{"formula": "ordered Ga0.75Al0.25N", "sg": "P3m1", "case": "+1.2% biaxial strain in the (0001) plane", "xc": "r²SCAN", "strain normal to the (0001) plane [%]": -0.575}
{"formula": "BaCu2GeS4", "sg": "P3121", "case": "+1.6% biaxial strain in the (0001) plane", "xc": "r²SCAN", "strain normal to the (0001) plane [%]": -1.164}